Ag (Fm-3m), Ti migration by the vacancy mechanism, on Ag's site, paired with a vacancy of Ag by r²SCAN → Bader charge on Ti at the saddle point 1.28 e, magnetic moment of Ti at the transition state 1.57 μ_B, defect relaxation volume in the saddle-point configuration -2.7 Å^3, d_min(Ti-Ag) at the TS 2.68 angstrom
2×1-reconstructed Ge(100) slab with both atoms of every dimer singly H-terminated, Ti atom (in C6H18N3Ti; bonded to 3 N, and to Ge of the surface) of the adsorbed product of the step Ge-H* + Ti(NMe2)4 → Ge-Ti(NMe2)3* + HNMe2, coverage = 0.78/nm2 by r2SCAN on r2SCAN+rVV10 geometries (remark: the product may have lower forms) → Bader charge on Ti in the ground state 1.88 e
HfC (Fm3̄m), Tiᵢ migration by r²SCAN → Bader charge on Ti at the saddle point 1.16 e, magnetic moment of Ti at the transition state 0.5 μ_B, defect relaxation volume in the saddle-point configuration 22.8 Å^3, d_min(Ti-C) at the TS 1.93 angstrom, d_min(Ti-Hf) at the TS 2.23 angstrom
clean AlN(101̄0), Ti atom (in C6H18N3Ti; bonded to 3 N, and to 2 N of the surface) of the adsorbed product of the step Ti(NMe2)4 → Ti(NMe2)3* + NMe2*, coverage = 1.08/nm2 by r2SCAN on r2SCAN+rVV10 geometries (remark: the product may have lower forms; less sure, as electrons probably drifted into a level that the hole pulls down) → Bader charge of Ti with the core hole (hole charge included) 1.71 e, extra electrons in the adsorbate's Bader volumes with the core hole relative to the ground state (overestimate of charge transfer) 0.58